DFT (PBEsol) run on ordered ZnGa0.5In1.5O4 in No. 166 finished: mean electron mass = 0.19 electron masses
GLLB-SC run on Li2GeTeO6 in No. 146 finished: mean electron mass = 0.55 electron masses
r2SCAN meta-GGA run on GeHf2O6 in No. 21, +2% equibiaxial strain in (100), other strain components zero finished: mean electron mass = 0.66 electron masses
DFT-LDA run on PbTi2SiO8 in No. 156, under 2 GPa pressure finished: mean electron mass = 0.75 electron masses
DFT-LDA run on CaTi2GeO6 in No. 225, under 9 GPa pressure finished: mean electron mass = 0.53 electron masses
r2SCAN meta-GGA run on rutile-type CaCl2 finished: mean electron mass = 0.90 electron masses
DFT (PBE) run on SrTiO3 in No. 194, +3.6% equibiaxial strain in (0001), other strain components zero finished: mean electron mass = 0.70 electron masses [measured: SrTiO3 (Pm-3m): electron mass 1.3 m_e (density-of-states, degenerate n-type, Schottky barrier tunnelling)]
r2SCAN+D3(BJ)-ATM run on YScSi2O7 in No. 5, +3.6% equibiaxial strain in (001), other strain components zero finished: mean electron mass = 2.31 electron masses